Simulation summary

[HSE06 ΔSCF on r2SCAN geometries] a-InGaZnO4 (low density, 5.53 g/cc), Ga atom (neighbours O at 1.90, 1.93, 1.93 and 1.98 Å; H at 1.68 Å; nearest metal Zn at 3.03 Å; 1.68 Å from the defect) at an O vacancy holding one H (charge -1; as H on metal; the missing O was bonded to 2 In and 1 Ga; nearest metals In at 1.4 Å, In at 2.1 Å, Ga at 2.7 Å, Ga at 3.2 Å and Zn at 3.2 Å) (remark: not checked against measurements; a learned potential made the glass; it may ionize in a larger cell; metals trap two of the electrons, and in HSE06 such forms are almost never as stable as charge +1; without the cell's charged background, about 0.2 eV higher per unit of positive charge): Ga 2p core-level binding energy shift relative to the Ga average in the defect-free film = -0.47 eV